Calculations on polar orthorhombic (Pca21) Hf0.5Zr0.5O2 with Al on 3.12% of the cation sites and Ta on 3.12% of the cation sites (stress-free, one quasi-random Hf15Zr15AlTaO64 cell, uniform polarization reversal with oxygen crossing the cation planes, through Pbcm) with r2SCAN+rVV10 yield a mean anion displacement relative to the cations of 0.721 Å and an effective anion charge averaged over the switching path of -2.03 e.
Calculations on polar orthorhombic (Pca21) ZrO2 with Ge on 6.25% of the cation sites ((001) film at +1% biaxial strain, one quasi-random Zr30Ge2O64 cell, uniform polarization reversal with the polar and spacer layers swapping roles) with r2SCAN+rVV10 yield a mean anion displacement relative to the cations of 0.436 Å and an effective anion charge averaged over the switching path of -1.90 e.
Calculations on polar o-ZrO₂ with 3.12% of the cations replaced by Mg and 1.56% of the O sites left vacant as compensation ((001) layer under equibiaxial strain of +2%, one Zr₃₁MgO₆₃ special quasi-random cell, domain-wall-free polarization reversal through the tetragonal phase) with r2SCAN+rVV10 (remark: the tetragonal structure is no minimum here, so the path may pass by others) yield a mean anion displacement relative to the cations of 0.489 Å and an effective anion charge averaged over the switching path of -1.89 e.
Calculations on polar o-ZrO₂ with 3.12% of the cations replaced by Sr and 1.56% of the O sites left vacant as compensation ((111) layer under equibiaxial strain of +1%, one Zr₃₁SrO₆₃ special quasi-random cell, domain-wall-free polarization reversal through the tetragonal phase) with r2SCAN+rVV10 yield a mean anion displacement relative to the cations of 0.505 Å and an effective anion charge averaged over the switching path of -1.97 e.
Calculations on Pca2₁ ZrO₂ (stress-free, uniform polarization reversal with the polar and spacer layers swapping roles) with r2SCAN+rVV10 yield a mean anion displacement relative to the cations of 0.576 Å and an effective anion charge averaged over the switching path of -1.97 e.
With r2SCAN+rVV10, we obtain for polar o-ZrO₂ with 6.25% of the cations replaced by Al and 1.56% of the O sites left vacant as compensation (biaxially strained (0%) (111) film, single Zr₃₀Al₂O₆₃ SQS, coherent polarization reversal by exchange of the polar and nonpolar spacer layers) a mean anion displacement relative to the cations of 0.421 Å and an effective anion charge averaged over the switching path of -1.97 e.
Calculations on polar orthorhombic (Pca21) Hf0.5Zr0.5O2 with Gd on 3.12% of the cation sites and F on 1.56% of the anion sites (stress-free, one quasi-random Zr16Hf15GdO63F cell, uniform polarization reversal with the polar and spacer layers swapping roles) with r2SCAN+rVV10 yield a mean anion displacement relative to the cations of 0.569 Å and an effective anion charge averaged over the switching path of -1.94 e.
Calculations on polar orthorhombic (Pca21) HfO2 with Y on 6.25% of the cation sites, Ti on 3.12% of the cation sites and compensating vacancies on 1.56% of the O sites (stress-free, one quasi-random Hf29Y2TiO63 cell, uniform polarization reversal with the polar and spacer layers swapping roles) with r2SCAN+rVV10 yield a mean anion displacement relative to the cations of 0.542 Å and an effective anion charge averaged over the switching path of -1.94 e.
With r2SCAN+rVV10, we obtain for polar o-ZrO₂ with 6.25% of the cations replaced by Sc and 1.56% of the O sites left vacant as compensation ((111) film, 0% biaxial strain, Zr₃₀Sc₂O₆₃ SQS cell, homogeneous polarization switching via Pbcm with O crossing the cation planes) a mean anion displacement relative to the cations of 0.710 Å and an effective anion charge averaged over the switching path of -2.01 e.
Calculations on polar orthorhombic (Pca21) ZrO2 with Ti on 6.25% of the cation sites ((111) film at +2% biaxial strain, one quasi-random Zr30Ti2O64 cell, uniform polarization reversal through the tetragonal structure) with r2SCAN+rVV10 yield a mean anion displacement relative to the cations of 0.491 Å and an effective anion charge averaged over the switching path of -1.95 e.
Calculations on polar o-HfO₂ with 3.12% of the cations replaced by Ca and 1.56% of the O sites left vacant as compensation ((111) film, -2% biaxial strain, Hf₃₁CaO₆₃ SQS cell, homogeneous polarization switching via Pbcm with O crossing the cation planes) with r2SCAN+rVV10 yield a mean anion displacement relative to the cations of 0.662 Å and an effective anion charge averaged over the switching path of -2.02 e.
Calculations on Pca2_1 ZrO₂:(Gd,Sc) with 6.25% Gd and 6.25% Sc on the cation sublattice and 3.12% charge-compensating V_O on the O sublattice (σ = 0, Zr₂₈Gd₂Sc₂O₆₂ SQS (one configuration), homogeneous P reversal through Pbcm, O anions traversing the metal planes) with r2SCAN+rVV10 (remark: a more distorted form of the stress-free polar phase is lower) yield a mean anion displacement relative to the cations of 0.773 Å and an effective anion charge averaged over the switching path of -2.00 e.
With r2SCAN+rVV10, we obtain for Pca2_1 HfO₂:(Y,Sc) with 6.25% Y and 6.25% Sc on the cation sublattice and 3.12% charge-compensating V_O on the O sublattice (zero stress, one Hf₂₈Y₂Sc₂O₆₂ SQS supercell, coherent switching path through the t-phase) a mean anion displacement relative to the cations of 0.493 Å and an effective anion charge averaged over the switching path of -1.96 e.
Calculations on polar o-Hf₀.₅Zr₀.₅O₂ with 6.25% of the cations replaced by Mg and 3.12% of the O sites left vacant as compensation (σ = 0, Hf₁₅Zr₁₅Mg₂O₆₂ SQS (one configuration), homogeneous P reversal through Pbcm, O anions traversing the metal planes) with r2SCAN+rVV10 yield a mean anion displacement relative to the cations of 0.749 Å and an effective anion charge averaged over the switching path of -2.00 e.
With r2SCAN+rVV10, we obtain for wurtzite ZnO co-doped with Li (8.33% of cation sites) and In (8.33% of cation sites) (stress-free, single Zn₄₀Li₄In₄O₄₈ special quasirandom structure, collective polarization reversal through the hexagonal-BN-like intermediate) a mean anion displacement relative to the cations of 1.169 Å and an effective anion charge averaged over the switching path of -2.00 e.
With r2SCAN+rVV10, we obtain for polar orthorhombic (Pca21) Hf0.5Zr0.5O2 with S on 3.12% of the anion sites (no applied stress, Hf₁₆Zr₁₆O₆₂S₂ quasirandom supercell (one configuration), homogeneous reversal via polar-spacer layer interchange) a mean anion displacement relative to the cations of 0.599 Å and an effective anion charge averaged over the switching path of -1.96 e.
Calculations on polar o-ZrO₂ with 6.25% of the cations replaced by Sc and 1.56% of the O sites left vacant as compensation (zero stress, one Zr₃₀Sc₂O₆₃ SQS supercell, coherent switching path through the t-phase) with r2SCAN+rVV10 yield a mean anion displacement relative to the cations of 0.540 Å and an effective anion charge averaged over the switching path of -1.97 e.
Calculations on Y-doped polar orthorhombic (Pca2_1) Hf₀.₅Zr₀.₅O₂ with Y on 6.25% of cation sites, compensating vacancies on 1.56% and uncompensated vacancies on 3.12% of the O sites (zero stress, one Hf₁₅Zr₁₅Y₂O₆₁ SQS supercell, coherent switching path through the t-phase) with r2SCAN+rVV10 yield a mean anion displacement relative to the cations of 0.541 Å and an effective anion charge averaged over the switching path of -1.96 e.
Calculations on w-GaN:La with La at 16.7% of cation sites (biaxially strained (+1%) (0001) film, single Ga₄₀La₈N₄₈ SQS, coherent polarization reversal through the layered hexagonal phase) with r2SCAN+rVV10 yield a mean anion displacement relative to the cations of 1.238 Å and an effective anion charge averaged over the switching path of -3.01 e.
With r2SCAN+rVV10, we obtain for polar orthorhombic (Pca21) Hf0.5Zr0.5O2 with Er on 12.5% of the cation sites and compensating vacancies on 3.12% of the O sites (stress-free, one quasi-random Hf14Zr14Er4O62 cell, uniform polarization reversal with oxygen crossing the cation planes, through Pbcm) a mean anion displacement relative to the cations of 0.772 Å and an effective anion charge averaged over the switching path of -2.01 e.
Calculations on Ce-doped polar orthorhombic HfO₂ (Pca2₁) with Ce on 3.12% of cation sites (zero stress, one Hf₃₁CeO₆₄ SQS supercell, coherent switching path through the t-phase) with r2SCAN+rVV10 yield a mean anion displacement relative to the cations of 0.567 Å and an effective anion charge averaged over the switching path of -1.94 e.
With r2SCAN+rVV10, we obtain for polar o-Hf₀.₅Zr₀.₅O₂ with 6.25% of the cations replaced by Y and 1.56% of the O sites left vacant as compensation (no applied stress, Hf₁₅Zr₁₅Y₂O₆₃ quasirandom supercell (one configuration), homogeneous reversal via polar-spacer layer interchange) a mean anion displacement relative to the cations of 0.531 Å and an effective anion charge averaged over the switching path of -1.96 e.
With r2SCAN+rVV10, we obtain for polar orthorhombic (Pca21) HfO2 ((001) film at -3% biaxial strain, uniform polarization reversal through the tetragonal structure) a mean anion displacement relative to the cations of 0.616 Å and an effective anion charge averaged over the switching path of -2.05 e.
Calculations on Sn-doped polar orthorhombic ZrO₂ (Pca2₁) with Sn on 18.8% of cation sites (no applied stress, Zr₂₆Sn₆O₆₄ quasirandom supercell (one configuration), homogeneous reversal via polar-spacer layer interchange) with r2SCAN+rVV10 yield a mean anion displacement relative to the cations of 0.478 Å and an effective anion charge averaged over the switching path of -1.91 e.